DFT results

We ran HSE06+D3 on a sheet of VTe2H [R3m] (1 layer) and found that its cleavage energy is 0.3 J m⁻². When a sheet of Hf2PSe2 [R-3m] (3 layers) is calculated with LDA, the cleavage energy is 0.3 J m⁻². When an atomically thin sheet of MnPd2O6 [P-31m] (2-layer slab) is calculated with r²SCAN+rVV10, the cleavage energy is 0.4 J m⁻². When an atomically thin sheet of Ag2MoBr6 [R-3] (2-layer slab) is calculated with rVV10, the cleavage energy is 0.3 J m⁻². We ran rVV10 on an atomically thin sheet of Mg2Al2Se3Te2 [P-3m1] (2-layer slab) and found that its cleavage energy is 0.3 J m⁻². We ran HSE06+D3 on an atomically thin sheet of silicon monotelluride [Cmc2_1] (3-layer slab) and found that its cleavage energy is 0.2 J m⁻². We ran rVV10 on an atomically thin sheet of GeBi2Se4 [R-3m] (2-layer slab) and found that its cleavage energy is 0.4 J m⁻². When a sheet of BiSeBr [P63mc] (3 layers) is calculated with PET-MAD-S 1.6+D3(BJ) (machine-learned potential), the cleavage energy is 0.3 J m⁻².